Calculations on the point defect V_O in Lu3Ga5O12 garnet with DD-RSH-CAM (remark: further charges may be stable) yield a (2+/1+) charge transition level above the VBM of 3.89 eV, a (2+/1+) charge transition level below the CBM of 2.77 eV, a (1+/0) charge transition level above the VBM of 4.09 eV and a (1+/0) charge transition level below the CBM of 2.57 eV.

Calculations on the point defect N_Se in AgGa2AsSe2 in I-4m2 with r²SCAN+rVV10 with HSE06 band edges yield a no-phonon line energy for electron trapping by the defect in charge state 0 of 0.61 eV, a relaxation energy for electron capture in charge state 0 of 0.12 eV, a vertical emission energy for radiative electron capture by the 0 state of 0.48 eV and an emission linewidth at 300 K for electron capture by the 0 charge state of 0.19 eV.